EAM (force field) predicts that monoclinic PtAg2Au2 (P2/c, monoclinic) (2:2 superlattice) has a bulk modulus B0 of 150 GPa.
DFT-PBEsol predicts that hexagonal Cd2SSe (P63mc, hexagonal) has an effective mass of electrons of 0.08 m0.
DFT-r2SCAN predicts that chalcopyrite magnesium germanium diphosphide (remark: doubtful) has an effective mass of electrons of 0.35 m0.
vdW-DF2 gives trigonal YScIn (P3m1, trigonal) (4:4 superlattice) (remark: doubtful: it includes the strain energy of another functional's geometry) a heat of formation of -0.23 eV/atom.
PET-MAD-S 1.6 (machine-learned potential) predicts that vacancy-ordered double perovskite cesium chlorostannate has a heat of formation of -1.81 eV/atom.
DFT-PBEsol predicts that cubic SiGeO4 (F-43m, cubic) has a volume of 18.9 Å^3/atom.
DFT (LDA) gives CdMnO2 (P3m1) (remark: not the ground state) a density ρ of 6.013 g/cm3, a mean NN distance of 2.011 Å, a length of lattice vector a of 3.392 Å, a cell parameter along the c axis of 5.524 Å and a mean bond length at the Mn site for 4-fold coordination of 1.991 Å.
DFT-PBEsol gives Ni4Co (I4/m) a density of states N(E) averaged over approximately EF ± 0.4 eV of 1.334 states/eV per atom, a spin polarization ratio near the Fermi energy of -65.13 % and a largest on-site spin moment of 1.705 Bohr magnetons.